DFT results

α-cristobalite SiO$_2$(101) with a single-silanol density of 4.9 nm⁻², reaction O-Si(SiCl3)Cl2* + OH → O-Si(SiCl3)Cl(OH)* + Cl (ligand's substitution by a radical; following O-H* + Si2Cl6 → O-Si(SiCl3)Cl2* + HCl; the grafted Si is bonded to one O of the surface; SiCl3 = trichlorosilyl), 1.63 nm² cell / rev-vdW-DF2//r²SCAN+rVV10 (remark: not checked against measurements) / adsorption energy E$_{ads}$ of the reactant (negative = exothermic) -0.37 eV / E$_{rxn}$ (non-interacting reactants to non-interacting products) -0.84 eV / E$_{rxn}$ at the preferred site among those considered (non-interacting reactants to non-interacting products) -1.05 eV / ΔE (separated reactants → adsorbed products, before desorption) -1.22 eV / ΔE$_{des}$ (gaseous product) 0.38 eV